Simulation summary

1. monoclinic LaYTl2Te2S2 (P2/m, No. 10): r2SCAN meta-GGA hole effective mass m_h* harmonically averaged over directions 0.263 m_e, Γ-point frequency of the computational cell's topmost phonon branch 223.2 cm-1
2. tetragonal Zr2Co2BiSb (P-4m2, No. 115), (1,1) superlattice: r²SCAN+SOC hole effective mass m_h* harmonically averaged over directions 1.196 m_e
3. orthorhombic InAl6P7 (Imm2, No. 44): r2SCAN meta-GGA hole effective mass m_h* harmonically averaged over directions 0.454 m_e
4. orthorhombic Cu2SiS2Se (Imm2, No. 44): DFT (PBEsol) (remark: doubtful: the gap is so narrow that the bands may be inverted) hole effective mass m_h* harmonically averaged over directions 0.237 m_e
5. rhombohedral SrCaO2 (R-3m, No. 166): LAK hole effective mass m_h* harmonically averaged over directions 0.915 m_e
6. K2Li2ZrSe4 (C2/m): DFT (PBEsol) (remark: doubtful) hole effective mass m_h* harmonically averaged over directions 0.513 m_e
7. rhombohedral Cu2HfBr6 (R-3, No. 148): OFR2 (remark: doubtful) hole effective mass m_h* harmonically averaged over directions 1.142 m_e
8. cubic LiTaOsSi (F-43m, No. 216): DFT (PBEsol) hole effective mass m_h* harmonically averaged over directions 0.497 m_e, Hill-averaged shear modulus G_H 102.5 GPa, VRH Young's modulus 265.9 GPa, single-crystal elastic constant C11 300.2 GPa, single-crystal elastic constant C12 177.0 GPa
9. hexagonal MgPbS2 (P6_3mc, No. 186): SCAN+rVV10 hole effective mass m_h* harmonically averaged over directions 0.893 m_e
10. monoclinic Mg3Zr2TiN6 (C2/m, No. 12): r²SCAN-L hole effective mass m_h* harmonically averaged over directions 0.499 m_e, excess enthalpy over a mechanical mixture of R-3m MgTiN2 and R-3m MgZrN2 21.42 meV/atom
11. tetragonal Sr2GeSiN4 (I-4, No. 82): r2SCAN meta-GGA hole effective mass m_h* harmonically averaged over directions 1.302 m_e
12. orthorhombic Al3BP3Sb (Amm2, No. 38): AM05 hole effective mass m_h* harmonically averaged over directions 0.290 m_e
13. monoclinic Cd4Br3Cl5 (Pm, No. 6): HSE06+D3(BJ) (remark: doubtful) hole effective mass m_h* harmonically averaged over directions 1.193 m_e
14. rhombohedral Na2PtBr6 (R-3, No. 148): HSE06+D3(BJ) hole effective mass m_h* harmonically averaged over directions 0.866 m_e, Hill-averaged shear modulus G_H 10.11 GPa, VRH Young's modulus 25.83 GPa, single-crystal elastic constant C11 38.43 GPa, single-crystal elastic constant C12 15.06 GPa, single-crystal elastic constant C13 11.67 GPa
15. Cs2TeI4Cl2 (I4/mmm): r2SCAN meta-GGA hole effective mass m_h* harmonically averaged over directions 1.026 m_e
16. trigonal RbTlHfF6 (P312, No. 149): DFT (PBEsol) (remark: doubtful) hole effective mass m_h* harmonically averaged over directions 5.729 m_e